DFT results

r2SCAN+rVV10 run on C10H12CdN4O4 in P-1, (101) surface, ending in OH (out of C2O2N2H4) over C (out of CH), C and H and, on the other side, ending in H over H (out of CH), CN, C, C2ON2H3 (out of C2O2N2H4) and C finished: mean surface energy = 0.25 J/m², filled surface states above valence top = 0.51 eV, mean tensile surface stress averaged over directions = 0.0 N/m
DFT (r2SCAN) run on SrTiO3 in Imma, (101) surface, ending in Sr2O2 over O and, on the other side, ending in O over Ti2O2 finished: mean surface energy = 1.25 J/m², filled surface states above valence top = 1.04 eV, empty surface states below conduction bottom = 0.19 eV, mean tensile surface stress averaged over directions = 1.7 N/m
DFT (r2SCAN) run on barium aluminum oxide in P212121, orthorhombic, (001) surface plane, Ba2O2 termination above Al2O3 and, on the other side, Al2O3 termination above Al2O3 finished: mean surface energy = 1.35 J/m², filled surface states above valence top = 0.89 eV, empty surface states below conduction bottom = 0.33 eV, mean tensile surface stress averaged over directions = 0.4 N/m
DFT (r2SCAN) run on Rh5Ca2B4 in Fmmm, orthorhombic, (010) surface plane, Ca2Rh termination above 2 B and, on the other side, 2 B termination above 4 Rh finished: mean surface energy = 1.74 J/m², mean tensile surface stress averaged over directions = 0.0 N/m
r2SCAN+U run on Cu3Cr4P6O24 in P-1, triclinic, (001) surface plane, half a plane of O termination above Cr finished: mean surface energy = 0.69 J/m², mean tensile surface stress averaged over directions = 0.7 N/m
r2SCAN+rVV10 run on Sn2AgSb3 in Cc, monoclinic, (11-1) surface plane, AgSn termination above 2 Sb and, on the other side, Sb termination above Sb and AgSn finished: mean surface energy = 0.54 J/m², mean tensile surface stress averaged over directions = 0.7 N/m
DFT (r2SCAN) run on Zr3O in P6322, (11-21) surface, ending in 3 Zr over O and, on the other side, ending in O over 3 Zr finished: mean surface energy = 1.78 J/m², mean tensile surface stress averaged over directions = 1.8 N/m
DFT (r2SCAN) run on kesterite-type copper zinc tin selenide, (110) surface plane, CuSnSe2 termination above Se and, on the other side, Se termination above CuZn finished: mean surface energy = 0.47 J/m², mean tensile surface stress averaged over directions = 0.5 N/m
DFT (r2SCAN) run on NdFe2Si2 in I4/mmm, (001) surface, ending in Si over 2 Fe and, on the other side, ending in Nd over Si finished: mean surface energy = 1.79 J/m², mean tensile surface stress averaged over directions = 0.5 N/m
DFT (r2SCAN) run on AlMnRu2 in Fm-3m, cubic, (111) surface plane, half a plane of Ru termination above Al and, on the other side, half a plane of Ru termination above Mn finished: mean surface energy = 3.05 J/m², mean tensile surface stress averaged over directions = 1.3 N/m
DFT (r2SCAN) run on tricopper silicide in I4/mmm, tetragonal, (101) surface plane, Si termination above Cu and Cu and, on the other side, Cu termination above Si, Cu and Cu finished: mean surface energy = 1.62 J/m², mean tensile surface stress averaged over directions = 1.2 N/m
r2SCAN+rVV10 run on GaInCu2Te4 in I-4, tetragonal, (101) surface plane, Te termination above In and, on the other side, Cu termination above Te finished: mean surface energy = 0.55 J/m², mean tensile surface stress averaged over directions = 0.2 N/m
DFT (r2SCAN) run on CoY2B10 in Pbam, orthorhombic, (100) surface plane, half a plane of YB2 termination above B and, on the other side, half a plane of YB2 termination above YB2 finished: mean surface energy = 2.54 J/m², mean tensile surface stress averaged over directions = 1.5 N/m
DFT (r2SCAN) run on B2 RuTa, (111) surface plane, Ru termination above Ta and, on the other side, Ta termination above Ru finished: mean surface energy = 2.46 J/m², mean tensile surface stress averaged over directions = 2.2 N/m
DFT (r2SCAN) run on AlY5 in P4/mmm, tetragonal, (101) surface plane, Y termination above Y and, on the other side, Y termination above YAl finished: mean surface energy = 1.14 J/m², mean tensile surface stress averaged over directions = 0.7 N/m
DFT (r2SCAN) run on PtPdLa2 in Amm2, orthorhombic, (001) surface plane, La termination above Pd and, on the other side, La termination above Pt finished: mean surface energy = 0.79 J/m², mean tensile surface stress averaged over directions = 1.6 N/m
DFT (r2SCAN) run on Ga6Fe6Hf in Immm, orthorhombic, (010) surface plane, HfGa4 termination above Ga and, on the other side, Ga termination above 6 Fe finished: mean surface energy = 1.74 J/m², mean tensile surface stress averaged over directions = 2.5 N/m
DFT (r2SCAN) run on In4Pd2Sc in P4/mmm, tetragonal, (100) surface plane, PdIn2 termination above ScPdIn2 and, on the other side, ScPdIn2 termination above PdIn2 finished: mean surface energy = 0.96 J/m², mean tensile surface stress averaged over directions = 1.5 N/m
DFT (r2SCAN) run on Nb5Ta in Cmmm, orthorhombic, (110) surface plane, Nb termination above Nb, Nb and Ta and, on the other side, Nb termination above Nb and Ta finished: mean surface energy = 2.50 J/m², mean tensile surface stress averaged over directions = 1.3 N/m
DFT (r2SCAN) run on Ni3Mg2Si Laves phase, (0001) surface plane, Si termination above Mg and, on the other side, Mg termination above 3 Ni finished: mean surface energy = 1.95 J/m², mean tensile surface stress averaged over directions = 2.1 N/m
DFT (r2SCAN) run on Heusler SnZrCo2 in Fm-3m, cubic, (111) surface plane, Zr termination above Co and, on the other side, Co termination above Sn finished: mean surface energy = 2.20 J/m², mean tensile surface stress averaged over directions = 1.3 N/m
DFT (r2SCAN) run on IrBi2O6 in Pc, monoclinic, (11-1) surface plane, O termination above O and O and, on the other side, 2 O termination above Bi finished: mean surface energy = 0.68 J/m², mean tensile surface stress averaged over directions = 0.3 N/m
DFT (r2SCAN) run on AlPrGe in I41md, tetragonal, (001) surface plane, Al termination above Pr and, on the other side, Ge termination above Pr finished: mean surface energy = 1.40 J/m², mean tensile surface stress averaged over directions = 2.1 N/m
DFT (r2SCAN) run on chromium aluminium carbide in R3m, rhombohedral, (10-11) surface plane, Cr termination above C and, on the other side, Cr termination above Al finished: mean surface energy = 2.42 J/m², mean tensile surface stress averaged over directions = 0.5 N/m
DFT (r2SCAN) run on SrRuO3 in R-3c, (01-12) surface, ending in SrO over O and, on the other side, ending in O over Ru finished: mean surface energy = 1.32 J/m², mean tensile surface stress averaged over directions = 2.3 N/m
r2SCAN+rVV10 run on SnPb3Te4 in P4/mmm, tetragonal, (111) surface plane, SnTe termination above PbTe and, on the other side, PbTe termination above PbTe and PbTe finished: mean surface energy = 0.38 J/m², mean tensile surface stress averaged over directions = -0.1 N/m
DFT (r2SCAN) run on Ga3SrBa in Cmcm, orthorhombic, (170) surface plane, Ga (out of BaGa) termination above Ba (out of BaGa), Ga, Ga, Ga (out of BaGa), Sr, Ba (out of BaGa) and Ga and, on the other side, Ga (out of BaGa) termination above Sr, Ba (out of BaGa), Ga, Ga, Ga (out of BaGa), Sr, Sr, Ba (out of BaGa) and Ga finished: mean surface energy = 0.71 J/m², mean tensile surface stress averaged over directions = 0.2 N/m
DFT (r2SCAN) run on Fe4MnB2P in I4/mcm, tetragonal, (001) surface plane, P termination above 2 Fe and, on the other side, 2 Fe termination above MnB2 finished: mean surface energy = 2.07 J/m², mean tensile surface stress averaged over directions = 1.1 N/m
DFT (r2SCAN) run on Zn3Y2Ge in Fmmm, orthorhombic, (001) surface plane, ZnGe termination above 2 Zn and, on the other side, 2 Y termination above ZnGe finished: mean surface energy = 1.62 J/m², mean tensile surface stress averaged over directions = 0.0 N/m
DFT (r2SCAN) run on Ti6SiAs2 in P-62m, hexagonal, (11-20) surface plane, 2 Ti termination above SiAs2 and, on the other side, Ti termination above 2 Ti finished: mean surface energy = 2.04 J/m², mean tensile surface stress averaged over directions = 1.2 N/m
DFT (r2SCAN) run on Ta2LaLi2O7 in I4/mmm, tetragonal, (103) surface plane, O termination above O and Li and, on the other side, O termination above Li, O and TaO finished: mean surface energy = 0.98 J/m², mean tensile surface stress averaged over directions = 0.8 N/m
DFT (r2SCAN) run on AgPtMg4La2 in Amm2, orthorhombic, (001) surface plane, half a plane of La termination above La, 2 Mg and Pt and, on the other side, half a plane of La termination above 2 Mg and Ag finished: mean surface energy = 0.96 J/m², mean tensile surface stress averaged over directions = 0.9 N/m